First-principles data

Crystal; Functional; Remark; Static relative permittivity
amorphous HfO2-SiO2-Al2O3 (molar ratio 67.7:29.7:2.6); DFT (r2SCAN); a learned potential made the glass; 13.756
amorphous SnO2-ZrO2 (29 mol% ZrO2, balance SnO2); DFT (r2SCAN); a learned potential made the glass; 15.570